crystal	symmetry	case	method	remark	result
Ta3Nb2	I4/mmm	-	r2SCAN+D3(BJ)-ATM	-	density of states within about 0.4 eV of the Fermi energy 1.311 states/eV per atom
monoclinic Sr2Pt2Al3	C2/m, monoclinic	-	r2SCAN meta-GGA	-	density of states within about 0.2 eV of the Fermi energy 0.381 states/eV per atom
monoclinic Rh3PtGa2	P2/m, monoclinic	-	AM05	-	density of states within about 0.4 eV of the Fermi energy 0.722 states/eV per atom
rhombohedral ordered Ge0.5Si5.5C	R3m, rhombohedral	-	GFN1-xTB (tight binding)	-	density of states within about 0.4 eV of the Fermi energy 0.125 states/eV per atom
LaRhPF	P4/nmm	-	r2SCAN meta-GGA	-	lattice parameter a 3.924 Å; unit-cell edge length c 8.769 Å; mass per unit volume 7.177 g/cm^3; ⟨d_NN⟩ 2.477 Å; shortest interatomic distance 2.383 Å
monoclinic ordered Cd0.2Zn0.8S0.4Te0.6	Cm, monoclinic	-	r2SCAN meta-GGA	doubtful	directionally averaged hole effective mass (harmonic mean) 0.267 mₑ
monoclinic BiGaO3	P21/c, monoclinic	neutral Ga vacancy (VGa), 40-atom cell, from the pure elements	HSE06 hybrid DFT	-	formation energy E_f 8.2 eV
hexagonal LuCuSi	P63/mmc, hexagonal	Ca-for-Lu substitution (CaLu), 1 in 8	GGA-PBEsol	-	density of states within about 0.4 eV of the Fermi energy 0.362 states/eV per atom
monoclinic In2Ga2SnO8	C2/m, monoclinic	neutral O vacancy (VO) (next to 1 In and 2 Sn), 39-atom cell, from the pure elements	HSE06 hybrid DFT	doubtful: it includes the strain energy of another functional's geometry	formation energy E_f 3.8 eV
rock-salt PuTe	-	(110) surface, 4.3 Å film	GGA-PBEsol	-	density of states within about 0.2 eV of the Fermi energy 4.769 states/eV per atom; DOS spin polarization near E_F 100 %; maximum spin magnetic moment on a single atom 5.349 μ_B
tetragonal Ni6In2C	P4/mmm, tetragonal	neutral interstitial N (N_i), 36-atom cell, from the pure elements	DFT-LDA	doubtful: it includes the strain energy of another functional's geometry	formation energy E_f 0.9 eV
ilmenite MgTiO3	-	Sr-for-Mg substitution (SrMg), 1 in 14	HSE06 hybrid DFT	doubtful: two programs disagree under PBEsol	energy of substitution 0.8 eV